Computed values

r²SCAN+rVV10 predicts that Ca-doped rocksalt ZnO with 16.7% of the cation sites substituted (unstressed, disorder represented by a single Zn₄₀Ca₈O₄₈ quasirandom cell) has a mean atomic charge of Zn from Bader analysis of 1.31 e, a mean atomic charge of Ca from Bader analysis of 1.52 e and a mean atomic charge of O from Bader analysis of -1.35 e.
r²SCAN+rVV10 predicts that rock-salt ZnO co-doped with 4.17 at.% Na and 4.17 at.% B (cation basis) (unstressed, disorder represented by a single Zn₄₄Na₂B₂O₄₈ quasirandom cell) has a mean atomic charge of Zn from Bader analysis of 1.33 e, a mean atomic charge of B from Bader analysis of 2.41 e, a mean atomic charge of Na from Bader analysis of 0.85 e and a mean atomic charge of O from Bader analysis of -1.35 e.